First-principles data

compound  symmetry  case  method  Voronoi spin population of the atom [electrons]
diamond cubic Si  Fd-3m  Zn on Si's site next to interstitial Fe, charge -1, spin 3/2, about C3v symmetry, nucleus: Si with 4 Si at 2.35 to 2.36 Å, 4.61 Å from the atom with the most spin, mean of 3 alike  PBEsol on HSE06 geometries  0.004